HfTa₃C₂ in P-3m1 by DFT-r2SCAN -> shear modulus 94 GPa, Young's modulus 249 GPa
CaRh₆B₄ in P6/mmm by DFT-r2SCAN -> formation energy -0.48 eV/atom